compound & space group & method & result & experiment \\
\hline
ferric phosphate (FePO4) & Pna2_1 & r²SCAN & density 2.19 g/cm³; decomposition energy (negative if stable) 31 meV atom⁻¹; energy of cohesion 5.32 eV per atom & FePO4 (phase not stated): density = 3.04 g/cm³ \\
arsenolite (arsenic(III) oxide) & Fd-3m & r²SCAN+rVV10 & density 4.03 g/cm³; decomposition energy (negative if stable) 8 meV atom⁻¹; energy of cohesion 4.22 eV per atom & density = 3.86 g/cm³ (arsenolite, 298 K), cohesive energy = 4.1007 eV per atom (arsenolite, 0 K) \\
CeZrAs4 & P4mm & r²SCAN & density 6.96 g/cm³; energy of cohesion 4.49 eV per atom; density of states at the Fermi energy 0.449 per eV per atom & - \\
CuCdOCl & R3m & r²SCAN & density 5.06 g/cm³; energy of cohesion 3.18 eV per atom & - \\
CsMnF4 & Pbam & r²SCAN & density 4.37 g/cm³; decomposition energy (negative if stable) -5 meV atom⁻¹; energy of cohesion 4.25 eV per atom & - \\
HfFeRu2 & Fm-3m & r²SCAN & density 12.04 g/cm³; energy of cohesion 6.25 eV per atom; density of states at the Fermi energy 0.663 per eV per atom & - \\
BiCdO2I & Cc & r²SCAN+rVV10 & density 7.46 g/cm³; energy of cohesion 3.38 eV per atom & - \\
dibromogermane (GeH2Br2) & P-1 & r²SCAN+D4 & density 3.31 g/cm³; decomposition energy (negative if stable) 37 meV atom⁻¹ & - \\